Calculations on CuBS2 (P21, monoclinic) with v2-sregTM (remark: doubtful) yield an electron effective mass of 0.98 electron masses.

Calculations on TlPb2F5 (I4/mmm, tetragonal) with DFT-LDA yield an electron effective mass of 0.50 electron masses.

Calculations on NaIn3As2S2 (P-4m2, tetragonal) with GGA-PBEsol yield an electron effective mass of 0.06 electron masses.

With GGA-PBEsol, we obtain for Na2UO4 (Pbam, orthorhombic) (under +3% shear between [010] and [100]) (remark: doubtful) an electron effective mass of 8.78 electron masses.

With r²SCAN, we obtain for Ag2HfSe3 (C2/m, monoclinic) an electron effective mass of 1.88 electron masses.

With GGA-PBEsol, we obtain for Y3Sc3In2N8 (P2/m) an electron effective mass of 0.27 electron masses.

With r2SCAN+D3(BJ), we obtain for C2I4O2Pt2 (C2/c) (at 2 GPa) (remark: doubtful) an electron effective mass of 1.40 electron masses.

With GGA-PBEsol, we obtain for MgNa2SnS4 (I-4) an electron effective mass of 0.33 electron masses.

With DFT-LDA, we obtain for BaMgF4 (Cmcm, orthorhombic) an electron effective mass of 0.49 electron masses.

Calculations on Mg2ZrPbO6 (R3, rhombohedral) (under biaxial strain of +3% in the (0001) plane, other dimensions fixed) with r²SCAN yield an electron effective mass of 0.55 electron masses.

Calculations on InSiO3 (P-31m, trigonal) with r²SCAN yield an electron effective mass of 0.35 electron masses.

With HISS+SOC, we obtain for ordered Cd0.375Zn0.625S0.75Te0.25 (P3m1, trigonal) an electron effective mass of 0.19 electron masses.

Calculations on Sb4TeSe3Cl4 (P3m1, trigonal) (lattice parameters set to Sb4TeSe3Br4 values) with r2SCAN+D3(BJ) yield an electron effective mass of 0.28 electron masses.

Calculations on Cd2Pb3O8 (C2/m, monoclinic) (lattice parameters set to Cd2Sn3O8 values) with r²SCAN yield an electron effective mass of 0.19 electron masses.

With GGA-PBEsol, we obtain for YGaH6 (Fm-3m, cubic) an electron effective mass of 0.30 electron masses.

With GGA-PBEsol, we obtain for CuV2O6 (P-1, triclinic) (+2% axial strain along [001] at fixed cross-section) (remark: doubtful) an electron effective mass of 3.07 electron masses.